DFT results

formula; space group; system; theory; remark; refractive index; birefringence; observed
rock-salt LiI; -; -; PBE+D3; of the electrons alone, at long wavelengths; 2.09; 0.000; refractive index 1.96 (at 470 nm, Eu-activated)
BaTe4O9; C2/c; on the r2SCAN+rVV10 structure; r²SCAN; of the electrons alone, at long wavelengths; 2.05; 0.176; -
EuWO4; I41/a; on the r2SCAN structure; HSE; on the structure from r²SCAN, of the electrons alone, at long wavelengths; 2.05; 0.0396; -
LiBaF3; Pm-3m; on the r2SCAN structure; r2SCAN with independent particles and G0W0's gap, at 589 nm; -; 1.51; 0.000; refractive index 1.5 (at 589 nm)
LiZnPO4; Cc; on the r2SCAN+rVV10 structure; r²SCAN; of the electrons alone, at long wavelengths; 1.61; 0.0116; -
CdCl2-type NiI2; -; on the r2SCAN+U+rVV10 structure; r2SCAN+U+rVV10 with independent particles and r2SCAN+U+rVV10's gap; at long wavelengths; 2.52; 0.107; -
perovskite KZnF3; No. 221; on the r2SCAN+rVV10 structure; r²SCAN; of the electrons alone, at long wavelengths; 1.51; 0.000; refractive index 1.53 (at 589 nm)
(NH4)6Sb4(SO4)3F12; No. 143; -; GGA-PBE; "it relaxed far from the starting structure; of the electrons alone, at long wavelengths"; 1.59; 0.0162; -